{"formula": "initially bare rutile SnO2(110), after adsorbing 9.3 H per nm²", "case": "reaction 1/2 H2(g) → H(surface), 1.29 nm² cell", "xc": "r2SCAN+rVV10", "remark": "not checked against measurements; a rebuilt layer, which a real surface needn't reach; sensitive to the slab's thickness", "mean energy of reaction for building up this coverage from zero [eV]": -0.56, "average ΔE of reaction over the coverage range from 6.2 per nm² to the present coverage [eV]": -0.33}
{"formula": "slab model of the orthorhombic Pca21 Hf0.5Zr0.5O2 (100) surface (free-standing, 6 cation layers)", "case": "c the polar axis, planes alternately Hf and Zr, 1×2 in-plane supercell, bare, 1 Hf replaced by Mg and 1 missing O per 51 Å² cell, dopants in the middle layers", "xc": "PBEsol on r2SCAN+rVV10 geometries", "remark": "not checked against measurements; the doped film is only metastable; includes a rearrangement of a face", "Mg substitution energy, rocksalt MgO consumed and monoclinic HfO2 produced [eV per Mg]": 1.299}
{"formula": "Ga-doped polar orthorhombic ZrO2 (Pca2₁) with Ga on 6.25% of cation sites and charge-compensating vacancies on 1.56% of O sites", "case": "(001) film, +2% biaxial strain, Zr30Ga2O63 SQS cell, homogeneous polarization switching via Pbcm with O crossing the cation planes", "xc": "HSE06 on r2SCAN+rVV10 geometries", "remark": "not checked against measurements", "energy barrier to polarisation reversal, ΔE_b [meV per formula unit]": 191.5}
{"formula": "zinc-blende GaAs", "sg": "F-43m", "case": "Si on As's site next to a vacancy of Ga, charge -2, C3v symmetry, local vibrational mode: the only one, 2-fold degenerate", "xc": "HSE06 at r2SCAN's lattice", "ω_harm (64-site cell, 1 k-point) [cm⁻¹]": 378}
{"formula": "bare In0.5Ga0.5As(110) surface", "case": "C atom (bonded to 3 H and O) of intact adsorbed MeOH, at a coverage of 0.69/nm²", "xc": "r2SCAN on r2SCAN+rVV10 geometries", "remark": "the alloy is an ordered stand-in; less sure, as electrons probably drifted into a level that the hole pulls down", "Bader charge of C with the core hole (hole charge included) [e]": -0.62, "number of electrons gained by the adsorbate on core-hole formation from Bader analysis, which overestimates the charge transfer": 0.22}
{"formula": "monoclinic Ga2O3", "case": "pair made of a Ga monovacancy and S at the O position, with the Ga site 4-coordinated by O (⟨d⟩ = 1.84 Å) and the O site 3-coordinated by Ga (⟨d⟩ = 1.87 Å), net spin moment 0 μ_B at q = +1, 1 μ_B at q = 0", "xc": "DD-r2SCAN", "remark": "one charge is never the lowest (negative U); the same atoms are lower as another defect; a lower electronic state was found; it has rearranged away from the named sites; such values missed their lab check", "relaxation energy in charge state +1, from the equilibrium geometry of charge state 0 [eV]": 2.89, "Huang–Rhys factor S for relaxation in charge state +1 from the geometry of charge state 0": 40, "1D effective phonon energy ħΩ, charge +1, +1/0 CCD [meV]": 71, "1D effective phonon energy ħΩ, charge 0, +1/0 CCD [meV]": 39}
{"formula": "BaTiO3 perovskite with combined Bi_Ba and K_Ba substitution (1 and 1 per 8 f.u.)", "case": "lowest-energy configuration found, zero stress, space group P4mm, pseudocubic axes with a ≤ b ≤ c", "xc": "DFT (LDA)", "remark": "the same calculation in PBEsol on the r2SCAN+rVV10 structure missed its lab check; functionals give different space groups", "optical dielectric constant along the a axis": 6.47, "ε_∞ along b": 6.47, "ε_∞ along c": 5.88}
{"formula": "gaseous SbCl3(OMe2)", "case": "name: trichloro(dimethyl ether)antimony", "xc": "G0W0@ωB97X-D3(BJ)//ωB97X-D3(BJ)", "remark": "not checked against measurements", "binding energy of occupied level 8, counted from the highest, with levels of like energy grouped [eV]": 13.6, "binding energy of occupied level 9, counted from the highest, with levels of like energy grouped [eV]": 13.7, "binding energy of occupied level 10, counted from the highest, with levels of like energy grouped [eV]": 14.3, "binding energy of occupied level 11, counted from the highest, with levels of like energy grouped [eV]": 14.9, "binding energy of occupied level 12, counted from the highest, with levels of like energy grouped [eV]": 17.0, "binding energy of occupied level 13, counted from the highest, with levels of like energy grouped [eV]": 17.1}
{"formula": "gaseous Si(OH)3(OEt)", "case": "name: ethoxytrihydroxysilane", "xc": "binary-encounter-Bethe (BEB) theory on G0W0 levels//ωB97X-D3(BJ)", "remark": "not checked against measurements", "electron-impact total ionization cross section (TICS) at 100 eV [Å²]": 15.8, "electron-impact total ionization cross section (TICS) at 200 eV [Å²]": 13.1, "electron-impact total ionization cross section (TICS) at 500 eV [Å²]": 8.01, "electron-impact total ionization cross section (TICS) at 1000 eV [Å²]": 4.93}
{"formula": "amorphous InZnO_x (In/Zn = 2/1)", "case": "In atom (bonded to 5 O and 1 H; to 6 O without the defect; 1.86 Å from the defect) at interstitial H (charge -1; as H on metal; nearest metals Zn at 1.7 Å, In at 1.9 Å, In at 2.7 Å, In at 3.1 Å and In at 3.2 Å)", "xc": "HSE06 on r2SCAN geometries", "remark": "such values missed their lab check, which had only other elements; a learned potential made the glass; usually not the lowest form at this charge", "¹¹⁵In nuclear quadrupole coupling constant (C_Q) [MHz]": 186}
{"formula": "amorphous InGaZnO_x (In/Ga/Zn molar ratio 1/2/1)", "case": "O atom (bonded to 1 In and 2 Ga; 2.31 Å from the defect) at an O vacancy holding one H (charge -1; as H on metal; the missing O was bonded to 1 In and 2 Ga; nearest metals Ga at 1.9 Å, In at 2.0 Å, Ga at 2.5 Å, Zn at 2.7 Å and In at 3.1 Å)", "xc": "DFT (r2SCAN)", "remark": "not checked against measurements; a learned potential made the glass; metals trap two of the electrons, and in HSE06 such forms are almost never as stable as charge +1; includes a lasting rearrangement of the glass; without the cell's charged background, about 0.2 eV higher per unit of positive charge; with the core hole its sign may differ", "initial-state O 1s core-level binding energy shift relative to the O average in the defect-free film [eV]": 0.13, "initial-state contribution to the O 1s binding energy shift, referenced to the same atom with no defect present [eV]": 0.05}
{"formula": "excess oxygen atom in a-W39Si23N38", "case": "in one cell, at the highest saddle of the easiest endless path, with nearby atoms Si 1.78, Si 1.89, W 2.44 Å away", "xc": "DFT (r2SCAN)", "remark": "a learned potential made the glass; no mode is imaginary here, as the unstable one also moves the host", "vibration frequency of the softest of the three oxygen modes in a static host [cm⁻¹]": 310, "O local vibrational mode (LVM) frequency (middle of three, fixed host) [cm⁻¹]": 394, "vibrational frequency ν_max of O (highest of 3 modes, fixed host) [cm⁻¹]": 544}